Computed values

- tetragonal ordered W<sub>0.75</sub>Mo<sub>0.25</sub> (I4/mmm, tetragonal): r2SCAN+SOC average DOS within approximately ±0.4 eV of the Fermi level 0.445 states/eV per atom
- tetragonal Ta<sub>4</sub>NbGe<sub>3</sub> (I4/mcm, tetragonal): SevenNet-l3i5 (machine-learned potential) G<sub>H</sub> 62.83 GPa, aggregate Young's modulus Y (VRH) 170.1 GPa, Voigt-Reuss-Hill Poisson ratio ν<sub>VRH</sub> 0.353, aggregate compressional wave velocity V<sub>P</sub> 4.666 km/s, v<sub>t</sub> (polycrystal) 2.222 km/s, Debye characteristic temperature from elastic data 290.1 K
- Nb3Ir (Pm-3n), Li substituting for Nb, 1 in 24: DFT-r2SCAN (remark: doubtful) energy of substitution 1.55 eV
- Er1 Ni3 Si2 (P6/mmm): DFT-HSE06 (remark: doubtful: the cells may be in different spin or electronic states, so their differences needn't come from the stated change) net magnetic moment μ 0.58 μ_B/atom
- InGa4AlP6 (Pmm2), Sn substituting for Ga (site 2 of 4), 1 in 8: BLYP+D3 (remark: doubtful: it includes the strain energy of another functional's geometry) energy of substitution 1.97 eV
- hexagonal CoCN<sub>2</sub> (P6<sub>3</sub>/mmc, hexagonal): PBEsol+DMFT largest persistent d-electron local moment in the paramagnet 0.396 Bohr magnetons, largest instantaneous d-shell magnetic moment 1.369 Bohr magnetons
- hexagonal Mn<sub>5</sub>Si<sub>3</sub> (P6<sub>3</sub>/mcm, hexagonal), tin-on-silicon substitution, 1 in 12: DFT-PBEsol (remark: doubtful) average DOS within approximately ±0.4 eV of the Fermi level 1.063 states/eV per atom, degree of spin polarisation around E<sub>F</sub> 3.06 %, net magnetic moment of the simulation cell (spin only) 5.463 Bohr magnetons, largest local spin magnetic moment μ<sub>spin</sub> 2.708 Bohr magnetons
- rhombohedral ordered Zr<sub>0.25</sub>Ti<sub>0.75</sub>Te<sub>2</sub> (R-3m, rhombohedral), two-dimensional crystal, 1 layer: SevenNet-0 (machine-learned potential) (remark: doubtful: it includes the strain energy of another functional's geometry) heat of formation -0.78 eV atom⁻¹